r²SCAN+D3(BJ)-ATM gives RuLuKH6 [F-43m] a static relative permittivity of 20.7.
PBEsol+D4 predicts that Al4CdMgO8 [F-43m] has a static relative permittivity of 8.7.
r²SCAN+D4 predicts that SrBa4O5 [I4/m] (under +2.25% shear between [110] and [001]) has a static relative permittivity of 49.1.
r2SCAN predicts that polar orthorhombic ZrO2 (biaxial ε_∥ = -0.5%, (010) plane) has a static relative permittivity of 25.3. Experimentally, unstrained ZrO2 (phase not stated) has a static permittivity of 25.
r2SCAN predicts that RbLuTe2 [R-3m] (on the lattice of CsLuTe2) has a static relative permittivity of 12.6.
r2SCAN predicts that AlInMgTe4 [I-4] ([100] axis strained uniaxially by +1%) has a static relative permittivity of 9.4.
PBEsol gives Ca4SeTe3 [Cmmm] a static relative permittivity of 12.9.
PBEsol gives Ra4SbP3H4 [R3m] (remark: doubtful) a static relative permittivity of 17.6.